DFT results

With DFT-r2SCAN, we obtain for HfTaNb$_{2}$N$_{4}$ (#10) (at 2.5 GPa) a longest Hf–X distance (X = first-shell neighbor) of 2.193 Å and a ΔV/V of -0.797 %. Calculations on Hf$_{8}$C$_{3}$N$_{3}$ (#12) (+1% biaxial strain in the (001) plane) with DFT-r2SCAN yield a longest Hf–X distance (X = first-shell neighbor) of 2.336 Å and a relative change in the (001) interplanar spacing of -0.773 %. With DFT-r2SCAN, we obtain for Hf$_{2}$VCN$_{2}$ (#44) (-4.5% biaxial strain in the (010) plane) (remark: not the ground state; doubtful) a longest Hf–X distance (X = first-shell neighbor) of 2.280 Å and a relative change in the (010) interplanar spacing of 2.244 %. Calculations on HfSnO$_{4}$ (#65) (-0.5% biaxial strain in the (001) plane) with DFT-PBEsol yield a longest Hf–X distance (X = first-shell neighbor) of 2.083 Å and a relative change in the (001) interplanar spacing of 0.340 %.